Relaxed structures from a DFT study of an N vacancy near the interface of SiO2 on the polar faces of GaN

They can include metastable forms and reference structures, such as a clean host or a free molecule. Learned potentials proposed many of the starting structures, and made any amorphous part.

A periodic cell (Ga79H6N74O73Si33, charge +1), relaxed in r2SCAN:
265
Lattice="11.4786 0 0 -0.4415 11.4701 0 0.483 -0.349 25.1699" pbc="T T T"
N 2.291 8.857 0.427
N 8.454 7.205 0.507
N 4.589 11.13 0.596
N 9.374 4.19 0.701
N 6.244 4.886 0.744
N 3.211 5.741 0.715
N 0.109 6.489 0.711
N 5.404 8.017 0.688
N 1.881 0.47 0.845
N 1.002 3.477 0.847
N 10.701 9.57 0.826
N 7.716 10.366 0.844
N 10.307 1.195 0.904
N 7.19 1.935 0.897
N 4.102 2.733 0.966
Ga 10.247 7.741 1.248
Ga 4.055 9.366 1.168
Ga 3.709 0.893 1.342
Ga 8.009 5.437 1.262
Ga 4.987 6.198 1.342
Ga 1.868 7.071 1.254
Ga 7.205 8.559 1.287
Ga 1.02 10.1 1.309
Ga 6.752 0.123 1.377
Ga 8.972 2.438 1.432
Ga 2.752 4.003 1.433
Ga 11.115 4.747 1.355
Ga 0.556 1.711 1.495
Ga 5.872 3.192 1.522
Ga 9.45 10.899 1.492
N 1.887 7.053 3.245
N 10.236 7.782 3.245
N 4.072 9.336 3.205
N 6.744 0.129 3.343
N 3.672 0.896 3.33
N 11.138 4.729 3.317
N 8.049 5.503 3.257
N 4.974 6.262 3.314
N 7.184 8.547 3.274
N 1.015 10.075 3.278
N 0.576 1.683 3.419
N 8.944 2.443 3.388
N 5.859 3.203 3.44
N 2.76 3.986 3.371
N 9.408 10.849 3.419
Ga 5.397 8.067 3.736
Ga 3.195 5.777 3.946
Ga 0.106 6.526 3.9
Ga 8.499 7.261 3.935
Ga 2.331 8.818 3.926
Ga 10.736 9.545 3.945
Ga 1.904 0.382 3.962
Ga 10.282 1.176 4.023
Ga 7.184 1.911 4.007
Ga 4.074 2.684 4
Ga 0.99 3.479 3.995
Ga 9.369 4.244 3.961
Ga 6.314 5.003 3.979
Ga 7.628 10.332 3.969
Ga 4.539 11.095 3.956
N 1.893 0.376 5.917
N 7.164 1.921 5.944
N 0.995 3.465 5.927
N 9.36 4.249 5.913
N 6.288 5.033 5.928
N 3.236 5.778 5.895
N 0.112 6.524 5.875
N 8.467 7.284 5.901
N 2.376 8.817 5.889
N 10.751 9.553 5.9
N 7.614 10.308 5.926
N 4.552 11.057 5.921
N 10.277 1.159 5.97
N 4.074 2.684 5.952
Ga 8.934 2.452 6.543
Ga 11.14 4.729 6.535
Ga 1.892 7.037 6.51
Ga 10.26 7.795 6.543
Ga 6.75 0.134 6.577
Ga 3.646 0.879 6.562
Ga 0.591 1.67 6.57
Ga 5.846 3.219 6.562
Ga 2.747 3.987 6.563
Ga 8.048 5.507 6.603
Ga 4.971 6.275 6.606
Ga 7.173 8.549 6.601
Ga 4.143 9.273 6.579
Ga 1.022 10.08 6.583
Ga 9.416 10.814 6.552
N 1.922 7.04 8.432
N 6.76 0.134 8.527
N 3.643 0.891 8.508
N 0.605 1.661 8.523
N 8.917 2.448 8.467
N 5.839 3.228 8.503
N 2.715 4.006 8.498
N 11.136 4.709 8.475
N 4.984 6.277 8.547
N 10.253 7.793 8.49
N 7.183 8.55 8.545
N 4.132 9.3 8.541
N 9.43 10.802 8.496
N 8.027 5.503 8.559
N 1.016 10.084 8.554
Ga 10.266 1.168 9.022
Ga 0.151 6.514 9.007
Ga 7.161 1.946 9.141
Ga 4.046 2.721 9.072
Ga 9.37 4.212 9.139
Ga 4.544 11.125 9.137
Ga 1.905 0.391 9.24
Ga 0.97 3.452 9.196
Ga 3.199 5.766 9.19
Ga 8.511 7.273 9.212
Ga 5.454 8.024 9.245
Ga 2.331 8.786 9.151
Ga 10.744 9.536 9.219
Ga 7.672 10.344 9.181
Ga 6.265 4.975 9.255
N 10.228 1.178 10.896
N 0.222 6.517 10.868
N 3.983 2.754 10.952
N 7.12 1.952 11.084
N 9.353 4.201 11.073
N 3.223 5.761 11.106
N 2.374 8.794 11.094
N 7.737 10.36 11.121
N 4.531 11.145 11.114
N 0.896 3.424 11.215
N 8.504 7.266 11.179
N 5.48 8.049 11.245
N 1.926 0.403 11.288
N 6.211 4.951 11.256
N 10.787 9.48 11.253
Ga 4.123 9.34 11.515
Ga 11.102 4.839 11.614
Ga 6.798 0.156 11.713
Ga 0.427 1.566 11.721
Ga 8.918 2.411 11.674
Ga 5.715 3.113 11.739
Ga 10.347 7.587 11.687
Ga 9.536 10.904 11.691
Ga 3.746 1.045 11.757
Ga 2.714 3.993 11.802
Ga 8.013 5.444 11.778
Ga 1.889 6.995 11.795
Ga 7.271 8.613 11.904
Ga 1.093 10.031 11.925
Ga 4.908 6.259 11.975
O 10.62 6.049 13.054
O 10.965 0.332 13.188
O 4.881 2.036 13.208
H 2.735 3.939 13.325
H 1.673 6.929 13.302
O 6.641 -0.183 13.447
O 8.93 1.98 13.432
O 8.176 5.308 13.564
O 7.412 8.927 13.693
O 1.476 9.77 13.664
O 4.805 6.369 13.793
Si 9.599 5.579 14.249
Si 9.823 0.927 14.261
Si 7.077 10.348 14.415
O 8.504 11.113 14.744
Si 4.962 2.424 14.817
O 6.061 3.637 14.864
O 10.143 4.241 14.945
O 3.17 8.079 14.898
Si 2.393 9.498 14.949
O 3.556 10.645 14.955
Si 3.935 6.672 15.125
O 3.511 2.911 15.331
O 2.821 5.485 15.322
O 9.629 6.826 15.279
O 10.582 1.679 15.47
O 5.443 1.199 15.742
O 0.983 3.502 15.671
O 6.106 10.236 15.72
Si 10.895 3.207 15.932
Si 2.493 4.021 15.932
O 7.375 5.841 16.03
Si 4.742 11.08 15.981
Si 6.779 4.314 16.159
O 1.542 9.572 16.306
Si 8.522 6.946 16.441
O 4.79 6.79 16.536
O 7.904 3.293 16.697
O 8.19 8.525 16.653
O 10.502 9.876 16.853
O 5.619 4.442 17.291
O 10.351 3.361 17.467
O 2.619 4.105 17.517
Si 0.494 9.595 17.509
Si 9.024 9.652 17.488
O 4.228 10.807 17.488
O 8.109 10.974 17.677
Si 5.27 5.933 17.852
O 9.119 6.474 17.869
Si 8.821 3.204 18.043
O 0.522 8.167 18.295
O 0.909 10.794 18.538
O 6.602 6.428 18.684
O 8.58 1.82 18.821
Si 2.744 4.866 18.918
O 4.06 5.819 18.912
Si 4.876 -0.173 19.019
Si 8.009 0.32 18.987
O 9.379 9.196 19.011
O 6.418 0.282 19.14
O 8.354 4.362 19.088
Si 8.135 5.97 19.059
O 1.454 5.802 19.202
O 3.985 1.159 19.281
Si 0.99 7.302 19.587
O 2.901 3.661 19.964
O 4.03 10.05 20.004
Si 1.192 -0.137 20.066
O 2.268 8.05 20.238
O 1.637 1.404 20.288
Si 3.118 2.102 20.286
O 8.145 11.082 20.336
Si 9.427 10.105 20.36
O 8.597 6.62 20.458
O 10.694 11.097 20.497
O 11.233 7.146 20.648
Si 2.871 9.381 20.931
O 1.686 10.472 21.062
Si 9.769 7.369 21.287
O 9.464 8.952 21.481
O 3.95 2.195 21.67
O 5.349 0.04 22.317
O 3.245 8.935 22.463
Si 4.828 1.476 22.795
O 9.669 6.753 22.817
O 5.727 8.962 23.416
O 4.915 4.461 23.512
O 11.062 4.58 23.541
O 1.113 7.649 23.502
O 6.047 2.229 23.572
O 9.762 2.222 23.625
O 8.362 4.423 23.639
O 2.319 5.042 23.559
O 6.972 6.558 23.648
O 1.118 1.199 23.733
O 7.793 -0.246 23.801
O 4.276 6.905 23.797
O 8.313 8.628 23.844
Si 2.278 8.707 23.759
O 9.918 10.645 23.827
Ga 5.605 10.708 23.758
O 3.702 1.026 23.948
Ga 0.752 5.9 23.91
Si 8.531 7.039 23.927
O 1.627 10.202 23.872
Si 9.788 3.764 24.043
Ga 6.603 3.994 23.951
Ga 10.853 0.892 24.091
Si 3.77 5.378 24.081
Si 5.734 7.554 24.074
Si 2.308 0.281 24.249
Si 8.449 10.167 24.235
H 7.643 1.555 25.04
H 1.496 3.074 24.993
H 11.127 9.342 24.979
H 4.666 2.407 25.12

A periodic cell (Ga79H6N74O73Si33, charge +2, net moment 1 μB), relaxed in r2SCAN:
265
Lattice="11.4786 0 0 -0.4415 11.4701 0 0.483 -0.349 25.1699" pbc="T T T"
N 2.293 8.854 0.416
N 8.47 7.195 0.499
N 4.601 11.136 0.583
N 9.383 4.186 0.699
N 6.259 4.874 0.736
N 3.214 5.735 0.703
N 0.12 6.484 0.703
N 5.414 8.011 0.696
N 1.89 0.467 0.841
N 1.01 3.473 0.842
N 10.708 9.565 0.824
N 7.729 10.371 0.835
N 10.318 1.193 0.898
N 7.201 1.93 0.893
N 4.111 2.733 0.961
Ga 4.051 9.378 1.12
Ga 1.876 7.068 1.238
Ga 10.262 7.736 1.237
Ga 7.237 8.562 1.246
Ga 3.716 0.894 1.325
Ga 11.124 4.744 1.344
Ga 8.02 5.431 1.252
Ga 4.992 6.17 1.308
Ga 1.025 10.099 1.298
Ga 6.761 0.121 1.364
Ga 8.983 2.434 1.423
Ga 2.758 3.998 1.423
Ga 0.565 1.708 1.486
Ga 5.882 3.184 1.514
Ga 9.463 10.9 1.482
N 1.899 7.051 3.241
N 10.248 7.779 3.242
N 4.068 9.347 3.184
N 6.752 0.124 3.339
N 3.679 0.896 3.325
N 11.147 4.727 3.313
N 8.057 5.501 3.256
N 4.981 6.248 3.3
N 7.205 8.547 3.255
N 1.021 10.074 3.274
N 0.585 1.681 3.414
N 8.953 2.441 3.385
N 5.869 3.199 3.437
N 2.767 3.984 3.366
N 9.417 10.848 3.416
Ga 5.404 8.065 3.532
Ga 3.201 5.774 3.932
Ga 0.117 6.522 3.891
Ga 8.512 7.256 3.921
Ga 2.334 8.816 3.909
Ga 10.743 9.543 3.935
Ga 4.547 11.099 3.939
Ga 1.911 0.382 3.954
Ga 10.291 1.176 4.014
Ga 7.196 1.907 3.999
Ga 4.082 2.683 3.99
Ga 0.996 3.476 3.986
Ga 9.379 4.24 3.955
Ga 6.326 4.996 3.967
Ga 7.638 10.332 3.953
N 1.9 0.375 5.917
N 7.178 1.909 5.942
N 4.082 2.691 5.949
N 0.997 3.461 5.922
N 9.368 4.247 5.912
N 6.306 5.015 5.925
N 3.235 5.771 5.891
N 0.132 6.517 5.872
N 8.493 7.273 5.897
N 2.365 8.815 5.884
N 10.752 9.551 5.897
N 7.627 10.316 5.92
N 4.559 11.072 5.915
N 10.287 1.163 5.965
Ga 8.944 2.452 6.545
Ga 11.147 4.725 6.539
Ga 1.9 7.032 6.522
Ga 10.298 7.786 6.547
Ga 6.76 0.133 6.589
Ga 3.642 0.901 6.568
Ga 0.597 1.67 6.573
Ga 5.863 3.19 6.566
Ga 2.737 3.969 6.568
Ga 8.063 5.498 6.614
Ga 4.016 9.399 6.646
Ga 1.005 10.09 6.591
Ga 9.44 10.831 6.555
Ga 4.942 6.107 6.667
Ga 7.356 8.591 6.666
N 1.932 7.04 8.44
N 6.768 0.131 8.535
N 3.651 0.891 8.511
N 0.615 1.66 8.525
N 8.925 2.446 8.469
N 5.849 3.225 8.505
N 2.723 4.004 8.502
N 11.146 4.707 8.478
N 10.263 7.791 8.493
N 9.438 10.801 8.497
N 8.036 5.502 8.566
N 4.99 6.266 8.566
N 7.203 8.552 8.565
N 4.132 9.307 8.559
N 1.023 10.083 8.561
Ga 10.277 1.169 9.033
Ga 0.158 6.509 9.019
Ga 4.054 2.722 9.086
Ga 9.383 4.207 9.149
Ga 7.173 1.946 9.154
Ga 0.975 3.448 9.21
Ga 3.192 5.76 9.216
Ga 8.532 7.26 9.239
Ga 5.462 8.024 9.247
Ga 2.323 8.781 9.182
Ga 10.75 9.535 9.236
Ga 7.686 10.36 9.209
Ga 4.555 11.142 9.169
Ga 1.913 0.393 9.257
Ga 6.284 4.962 9.282
N 10.238 1.177 10.902
N 0.233 6.518 10.877
N 3.993 2.755 10.961
N 7.129 1.952 11.093
N 9.363 4.2 11.079
N 3.23 5.76 11.123
N 2.384 8.793 11.113
N 7.748 10.362 11.137
N 4.541 11.146 11.131
N 0.904 3.423 11.223
N 8.516 7.264 11.192
N 5.489 8.049 11.238
N 1.937 0.405 11.296
N 6.222 4.949 11.268
N 10.796 9.479 11.262
Ga 4.134 9.341 11.54
Ga 11.111 4.839 11.628
Ga 6.81 0.161 11.736
Ga 0.434 1.564 11.742
Ga 8.93 2.41 11.686
Ga 10.359 7.584 11.711
Ga 9.548 10.906 11.711
Ga 3.756 1.049 11.783
Ga 5.723 3.11 11.761
Ga 2.721 3.988 11.819
Ga 8.025 5.441 11.795
Ga 1.895 6.993 11.817
Ga 7.28 8.611 11.917
Ga 1.099 10.036 11.943
Ga 4.919 6.259 11.987
O 10.625 6.054 13.059
O 10.982 0.34 13.194
O 4.891 2.031 13.216
H 2.745 3.928 13.339
H 1.672 6.927 13.321
O 8.932 1.967 13.438
O 6.203 11.271 13.46
O 8.187 5.302 13.575
O 7.417 8.915 13.702
O 1.484 9.776 13.674
O 4.82 6.373 13.796
Si 9.834 0.924 14.274
Si 9.61 5.578 14.263
Si 7.087 10.336 14.43
O 8.521 11.099 14.736
Si 4.974 2.425 14.83
O 6.072 3.639 14.862
O 10.161 4.235 14.937
O 3.178 8.079 14.886
Si 2.408 9.501 14.957
O 3.575 10.644 14.951
Si 3.944 6.674 15.131
O 3.521 2.91 15.334
O 2.833 5.483 15.317
O 9.642 6.826 15.287
O 10.59 1.678 15.478
O 5.459 1.198 15.746
O 0.995 3.5 15.671
O 6.119 10.233 15.735
Si 10.908 3.208 15.939
Si 2.504 4.022 15.937
O 7.384 5.849 16.028
Si 4.754 11.08 15.989
Si 6.788 4.321 16.16
O 1.562 9.577 16.314
Si 8.531 6.952 16.447
O 4.796 6.798 16.538
O 7.915 3.301 16.695
O 8.205 8.532 16.651
O 10.519 9.878 16.848
O 5.624 4.449 17.286
O 10.36 3.369 17.468
O 2.629 4.11 17.52
Si 0.507 9.596 17.512
Si 9.042 9.656 17.488
O 4.227 10.812 17.49
O 8.13 10.98 17.674
Si 5.277 5.939 17.854
O 9.127 6.478 17.874
Si 8.829 3.21 18.044
O 0.534 8.164 18.29
O 0.917 10.792 18.545
O 6.609 6.433 18.683
O 8.589 1.824 18.819
Si 2.753 4.87 18.922
O 4.067 5.826 18.913
Si 4.888 -0.172 19.021
Si 8.023 0.323 18.983
O 9.399 9.202 19.011
O 6.431 0.279 19.131
O 8.359 4.365 19.089
Si 8.14 5.972 19.061
O 1.462 5.803 19.207
O 4 1.16 19.295
Si 0.999 7.304 19.584
O 2.916 3.666 19.966
O 4.047 10.046 20.002
Si 1.202 -0.133 20.07
O 2.271 8.055 20.241
O 1.642 1.411 20.285
Si 3.123 2.106 20.286
O 8.158 11.086 20.333
Si 9.438 10.109 20.361
O 8.6 6.621 20.462
O 10.709 11.095 20.513
O 11.239 7.152 20.644
Si 2.882 9.385 20.925
O 1.707 10.486 21.067
Si 9.776 7.374 21.279
O 9.462 8.953 21.484
O 3.942 2.202 21.682
O 5.361 0.046 22.296
O 3.254 8.939 22.463
Si 4.832 1.475 22.787
O 9.686 6.752 22.811
O 5.733 8.964 23.433
O 4.928 4.455 23.51
O 11.074 4.569 23.541
O 2.326 5.04 23.545
O 1.11 7.648 23.497
O 6.053 2.22 23.574
O 9.76 2.215 23.63
O 8.374 4.427 23.637
O 6.981 6.554 23.647
O 1.13 1.207 23.734
Si 2.273 8.709 23.743
Ga 5.623 10.718 23.731
O 7.811 -0.247 23.788
O 4.288 6.9 23.795
O 9.937 10.638 23.824
O 3.718 1.006 23.95
Ga 6.617 3.982 23.932
Ga 0.757 5.897 23.89
Si 8.545 7.027 23.914
O 8.322 8.619 23.855
O 1.617 10.199 23.872
Si 9.797 3.758 24.037
Ga 10.864 0.889 24.076
Si 3.777 5.373 24.064
Si 5.745 7.548 24.069
Si 2.315 0.278 24.241
Si 8.465 10.165 24.221
H 7.656 1.553 25.035
H 1.502 3.068 24.987
H 11.135 9.34 24.976
H 4.679 2.409 25.114

A periodic cell (Ga79H6N74O73Si33, charge +3), relaxed in r2SCAN:
265
Lattice="11.4786 0 0 -0.4415 11.4701 0 0.483 -0.349 25.1699" pbc="T T T"
N 2.289 8.854 0.404
N 8.48 7.187 0.491
N 4.604 11.149 0.574
N 9.386 4.184 0.695
N 6.267 4.864 0.727
N 3.21 5.729 0.694
N 0.125 6.482 0.694
N 5.417 8.005 0.719
N 1.892 0.466 0.834
N 1.009 3.471 0.835
N 10.708 9.563 0.819
N 7.734 10.379 0.826
N 10.32 1.193 0.889
N 7.205 1.927 0.888
N 4.113 2.736 0.956
Ga 4.04 9.395 1.078
Ga 8.024 5.427 1.242
Ga 1.879 7.067 1.222
Ga 10.27 7.732 1.225
Ga 7.265 8.566 1.212
Ga 3.715 0.899 1.311
Ga 11.126 4.744 1.332
Ga 4.989 6.14 1.284
Ga 1.024 10.101 1.284
Ga 6.764 0.12 1.353
Ga 8.987 2.433 1.412
Ga 2.755 3.994 1.413
Ga 0.566 1.707 1.473
Ga 5.886 3.177 1.506
Ga 9.467 10.903 1.47
N 1.903 7.051 3.237
N 10.252 7.777 3.238
N 7.213 8.548 3.24
N 4.061 9.356 3.167
N 6.753 0.121 3.336
N 3.678 0.899 3.32
N 11.147 4.727 3.307
N 8.058 5.5 3.255
N 4.981 6.241 3.29
Ga 5.403 8.065 3.349
N 1.02 10.075 3.268
N 0.586 1.68 3.406
N 8.954 2.441 3.379
N 5.871 3.196 3.434
N 2.767 3.985 3.361
N 9.418 10.848 3.41
Ga 1.91 0.383 3.943
Ga 9.382 4.239 3.948
Ga 3.202 5.773 3.917
Ga 0.121 6.519 3.879
Ga 8.515 7.255 3.905
Ga 2.334 8.818 3.89
Ga 10.743 9.543 3.921
Ga 7.639 10.329 3.935
Ga 4.545 11.101 3.919
Ga 10.293 1.178 4
Ga 7.2 1.903 3.99
Ga 4.083 2.686 3.977
Ga 0.994 3.475 3.974
Ga 6.328 4.994 3.953
N 1.899 0.376 5.914
N 7.186 1.894 5.937
N 4.084 2.704 5.944
N 0.989 3.457 5.915
N 9.368 4.248 5.91
N 6.318 5.001 5.921
N 3.232 5.768 5.886
N 0.148 6.51 5.867
N 8.509 7.263 5.893
N 2.351 8.815 5.877
N 10.741 9.549 5.892
N 7.628 10.319 5.914
N 4.56 11.087 5.907
N 10.291 1.171 5.957
Ga 8.948 2.454 6.546
Ga 11.146 4.722 6.54
Ga 1.904 7.03 6.533
Ga 10.332 7.773 6.545
Ga 6.763 0.129 6.6
Ga 3.63 0.935 6.568
Ga 0.595 1.672 6.575
Ga 5.878 3.157 6.566
Ga 2.714 3.954 6.569
Ga 8.07 5.493 6.625
Ga 0.972 10.101 6.595
Ga 9.454 10.856 6.553
Ga 4.898 5.904 6.733
Ga 7.562 8.641 6.733
Ga 3.849 9.56 6.718
N 1.933 7.041 8.448
N 6.768 0.131 8.541
N 3.652 0.892 8.511
N 0.616 1.66 8.525
N 8.926 2.445 8.469
N 5.85 3.226 8.505
N 2.723 4.006 8.502
N 11.147 4.706 8.478
N 10.262 7.792 8.492
N 9.437 10.801 8.495
N 8.036 5.501 8.573
N 4.989 6.259 8.573
N 7.211 8.554 8.573
N 4.126 9.314 8.563
N 1.022 10.083 8.564
Ga 10.279 1.172 9.041
Ga 0.155 6.505 9.03
Ga 4.055 2.724 9.097
Ga 7.177 1.948 9.165
Ga 0.973 3.446 9.222
Ga 9.387 4.203 9.158
Ga 3.178 5.757 9.24
Ga 5.462 8.025 9.243
Ga 2.308 8.775 9.211
Ga 10.747 9.535 9.249
Ga 7.689 10.375 9.234
Ga 4.559 11.159 9.197
Ga 1.912 0.397 9.271
Ga 6.295 4.953 9.307
Ga 8.542 7.248 9.264
N 10.239 1.176 10.907
N 0.234 6.52 10.884
N 3.995 2.755 10.968
N 7.129 1.954 11.099
N 9.364 4.2 11.084
N 3.228 5.76 11.136
N 2.387 8.794 11.13
N 4.542 11.149 11.144
N 0.903 3.424 11.23
N 8.518 7.263 11.203
N 5.489 8.051 11.225
N 7.751 10.365 11.151
N 1.939 0.408 11.302
N 6.223 4.948 11.278
N 10.796 9.479 11.269
Ga 11.112 4.84 11.642
Ga 4.137 9.344 11.56
Ga 8.932 2.411 11.697
Ga 10.363 7.582 11.733
Ga 9.551 10.909 11.728
Ga 6.813 0.167 11.757
Ga 3.756 1.054 11.806
Ga 0.432 1.563 11.758
Ga 5.723 3.109 11.779
Ga 2.72 3.984 11.832
Ga 8.028 5.439 11.811
Ga 1.893 6.993 11.837
Ga 7.28 8.61 11.927
Ga 4.92 6.26 11.998
Ga 1.098 10.041 11.958
O 10.62 6.06 13.063
O 10.987 0.345 13.198
O 4.893 2.026 13.22
H 2.749 3.918 13.35
H 1.662 6.923 13.338
O 8.921 1.951 13.441
O 6.192 11.247 13.468
O 8.189 5.295 13.585
O 7.413 8.9 13.709
O 1.48 9.778 13.683
O 4.821 6.392 13.798
Si 9.831 0.919 14.285
Si 9.611 5.575 14.276
Si 7.086 10.32 14.442
O 8.524 11.085 14.727
Si 4.977 2.423 14.841
O 6.07 3.641 14.86
O 10.172 4.226 14.925
O 3.163 8.075 14.889
O 3.582 10.638 14.945
Si 2.407 9.504 14.967
Si 3.939 6.675 15.138
O 3.521 2.902 15.336
O 2.838 5.473 15.305
O 9.645 6.822 15.296
O 10.585 1.675 15.485
O 5.469 1.192 15.744
O 0.998 3.491 15.672
O 6.12 10.224 15.745
Si 10.911 3.205 15.944
Si 2.505 4.018 15.94
O 7.382 5.854 16.027
Si 4.755 11.076 15.992
Si 6.786 4.326 16.161
O 1.565 9.595 16.322
O 4.789 6.8 16.542
Si 8.529 6.954 16.454
O 8.207 8.535 16.65
O 7.916 3.307 16.692
O 10.517 9.884 16.845
O 5.619 4.452 17.283
O 10.358 3.376 17.467
O 2.63 4.115 17.52
Si 0.503 9.605 17.515
Si 9.042 9.66 17.49
O 4.219 10.816 17.489
O 8.127 10.981 17.673
Si 5.271 5.94 17.859
O 9.123 6.481 17.88
Si 8.826 3.213 18.044
O 0.532 8.168 18.283
O 0.904 10.797 18.554
O 6.604 6.434 18.685
O 8.589 1.826 18.815
Si 2.747 4.874 18.924
O 4.064 5.826 18.919
Si 4.884 -0.166 19.02
Si 8.019 0.326 18.98
O 9.403 9.208 19.013
O 6.427 0.286 19.127
O 8.354 4.365 19.09
Si 8.134 5.972 19.064
O 1.456 5.806 19.203
O 3.993 1.163 19.299
Si 0.995 7.308 19.576
O 2.903 3.669 19.968
O 4.046 10.05 20
Si 1.194 -0.13 20.079
O 2.267 8.057 20.238
O 1.635 1.413 20.296
Si 3.114 2.11 20.286
O 8.151 11.09 20.333
Si 9.433 10.114 20.364
O 8.593 6.62 20.466
O 10.704 11.096 20.533
O 11.236 7.163 20.639
Si 2.88 9.388 20.916
O 1.706 10.488 21.072
Si 9.772 7.379 21.27
O 9.445 8.955 21.487
O 3.935 2.211 21.684
O 5.362 0.052 22.281
O 3.256 8.939 22.457
Si 4.829 1.478 22.776
O 9.693 6.752 22.805
O 4.934 4.454 23.506
O 11.08 4.561 23.539
O 2.326 5.042 23.532
O 1.103 7.65 23.491
O 5.725 8.972 23.474
O 6.053 2.214 23.573
O 9.751 2.211 23.631
O 8.379 4.435 23.634
O 1.132 1.214 23.732
O 6.981 6.553 23.653
Si 2.266 8.711 23.725
Ga 5.632 10.734 23.712
O 7.821 -0.245 23.773
O 4.293 6.897 23.801
O 9.947 10.633 23.82
O 3.723 1 23.947
Ga 6.623 3.973 23.914
Ga 0.757 5.897 23.87
Si 8.551 7.018 23.904
O 8.319 8.612 23.867
O 1.609 10.199 23.87
Si 9.799 3.756 24.029
Si 3.777 5.369 24.049
Ga 10.866 0.888 24.059
Si 5.747 7.543 24.075
Si 2.315 0.278 24.23
Si 8.471 10.164 24.207
H 7.66 1.552 25.03
H 1.501 3.066 24.979
H 11.135 9.338 24.97
H 4.684 2.413 25.108
